DFT results

Crystal	Symmetry	System	Theory	Unit-cell parameter a [angstrom]	b-axis lattice constant [angstrom]	c lattice constant [angstrom]	Mass density [g/cc]	Mean nearest-neighbour distance [angstrom]	Shortest center-to-vertex distance in the Cd coordination polyhedron [angstrom]
ordered Cd₀.₇₅Hg₀.₂₅Te	Pm	-3% uniaxial strain along [010]	DFT-PBE	7.700	4.534	8.180	6.096	2.845	2.840